At the r2SCAN level, La2YSn7 [Cmmm] shows an average La Bader charge of 1.39 e, an average Y Bader charge of 1.49 e and an average Sn Bader charge of -0.61 e.
According to r²SCAN+rVV10, NpAg2Ba2S5 [C2/m, monoclinic] has an average Ag Bader charge of 0.34 e, an average Ba Bader charge of 1.48 e, an average Np Bader charge of 2.00 e and an average S Bader charge of -1.13 e.
According to r2SCAN, Mn10NiN8 [C2/m, monoclinic] has an average Ni Bader charge of 0.57 e, an average Mn Bader charge of 1.19 e and an average N Bader charge of -1.56 e.
At the r2SCAN level, CuTmSrSe3 [Cmcm, orthorhombic] shows an average Sr Bader charge of 1.54 e, an average Tm Bader charge of 1.89 e, an average Cu Bader charge of 0.29 e and an average Se Bader charge of -1.24 e.
At the r²SCAN+rVV10 level, C7H9AuN4S2 [P-1, triclinic] shows an average Au Bader charge of 0.17 e, an average C Bader charge of 0.52 e, an average N Bader charge of -1.34 e, an average H Bader charge of 0.12 e and an average S Bader charge of 0.24 e.
According to r²SCAN+rVV10, Fe2RbTe3 [Cmcm, orthorhombic] has an average Rb Bader charge of 0.82 e, an average Fe Bader charge of 0.62 e and an average Te Bader charge of -0.69 e.
According to r²SCAN+rVV10, Cu2SrSb2O4Se2 [I4/mmm, tetragonal] has an average Sr Bader charge of 1.61 e, an average Cu Bader charge of 0.43 e, an average Sb Bader charge of 1.95 e, an average O Bader charge of -1.32 e and an average Se Bader charge of -0.53 e.
At the r²SCAN+rVV10 level, Ba8Te4Se3S [R-3m, rhombohedral] shows an average Ba Bader charge of 1.43 e, an average Te Bader charge of -1.40 e, an average Se Bader charge of -1.45 e and an average S Bader charge of -1.49 e.
According to r2SCAN, SnPd2La [Pnma, orthorhombic] has an average La Bader charge of 1.57 e, an average Pd Bader charge of -0.84 e and an average Sn Bader charge of 0.11 e.
According to r²SCAN+rVV10, P2Se [C2/m] has an average P Bader charge of 0.12 e and an average Se Bader charge of -0.25 e.
At the r2SCAN level, YbPtC2O6 [P-1, triclinic] shows an average Yb Bader charge of 1.91 e, an average Pt Bader charge of 0.87 e, an average C Bader charge of 2.34 e and an average O Bader charge of -1.24 e.
At the r2SCAN level, TiAl4La4SrO15 [Pmma, orthorhombic] shows an average Sr Bader charge of 1.62 e, an average La Bader charge of 2.16 e, an average Al Bader charge of 2.59 e, an average Ti Bader charge of 2.33 e and an average O Bader charge of -1.53 e.